Simulation summary

Crystal & Space group & System & Theory & Result & measured \\
\hline
rhombohedral ZrGe$_{2}$N$_{4}$ & R3m & - & DFT (PBE) & CBM effective mass 0.13 m_e & - \\
β-quartz SiO$_{2}$ & - & +2% (0001) biaxial strain & PBE+D3(BJ) & theoretical E$_{gap}$ 5.69 eV & unstrained SiO2 (α-quartz, P3121): band gap = 8.9 eV \\
trigonal InGa$_{2}$As$_{3}$ & P3m1 & - & DFT (PBEsol) & volume per atom 24.5 Å^3/atom & - \\
Al$_{4}$TeSe$_{2}$S & - & 2D sheet, +4% in-plane uniaxial strain perpendicular to the shortest lattice vector, other dimensions fixed & PET-OMAD-S+D3(BJ) (machine-learned potential) & softest optical mode frequency at q = 0 (negative if unstable) 52.86 cm-1 & - \\